LDA predicts that 2H-MoS2 (P63/mmc) (at 2 GPa) (remark: doubtful: it includes the strain energy of another functional's geometry) has an enthalpy difference with respect to the octahedral 1T structure of -275.4 meV/atom.